Computed values

rev-vdW-DF2 predicts that the reaction Ru(EtCp)(dmpd)* → Ru(CH3C(CH)CHC(CH2)CH3)(EtCp)* + H* on Ru(10-15) precovered with 1.2 (EtCp) per nm² (1.69 nm² cell, dmpd: 2,4-dimethylpentadienyl) (remark: this method missed its lab check on clean surfaces' barriers) has a forward activation barrier from the adsorbed reactant of 0.33 eV, an ETS − E(gas-phase reactant) of -3.44 eV and a coverage-induced shift of the transition-state energy from its clean-surface value, both relative to the gas phase of 0.36 eV.